GdMg7 in Im-3m / PBE / net magnetization 0.99 μB/atom
Pb2CdF6 in P-3m1 / PBE / crystal density 7.12 g/cm^3 / formation energy with respect to competing phases 14 meV/atom / atomization energy per atom 3.80 eV per atom
CaCu3Mn3RuO12 in R-3 / r²SCAN / max. atomic moment 2.44 μB / spontaneous magnetization 0.51 T / modulus of the electron spin polarization P(EF) 30 %
Ca2TiRuO6 in P21/c / r²SCAN / volume per atom 11.2 Å³ per atom
CsMg2F5 in Imma / r²SCAN / formation energy -3.48 eV per atom
LuCo4In in F-43m / r²SCAN / formation energy -0.15 eV per atom
Mg2Ru4IrSi3 in R-3m / r²SCAN / volume per atom 13.2 Å³ per atom
PtZnGa in F-43m / r²SCAN / bulk elastic modulus 129 GPa
DyPdGa2 in Cmcm / PBE / bulk elastic modulus 97 GPa
KGe3AsSe5 in P1 / r²SCAN / formation energy -0.45 eV per atom
CaFeVO5 in P212121 / r²SCAN / net magnetization 0.00 μB/atom
BaPb2TeO8 in C2/m / r²SCAN / net magnetization 0.00 μB/atom